[DFT-r2SCAN] non-crystalline In–Ga–Zn oxide with [In]:[Ga]:[Zn] = 1:2:1, O atom (bonded to 2 In and 2 Zn; 2.72 Å from the defect) at an O vacancy (charge 0; the missing O was bonded to 1 In, 1 Ga and 1 Zn; nearest metals In at 1.3 Å, Ga at 1.7 Å, Zn at 3.2 Å, In at 3.4 Å and Zn at 3.5 Å) (remark: such values missed their lab check; a learned potential made the glass; includes a lasting rearrangement of the glass; the sign means little, as η is near 1): oxygen-17 quadrupolar coupling C_Q = 3.59 MHz, asymmetry parameter η of the electric field gradient tensor = 0.90